Task: estimate the r2SCAN+rVV10+SOC result for HfZr₂C₃ (P-3m1).
Answer: cell volume per atom 12.8 A^3/atom

Q: What does DFT-PBEsol give for VWRu₂Ni₄Si₁₀ (C2)?
A: The cell volume per atom is 13.9 A^3/atom.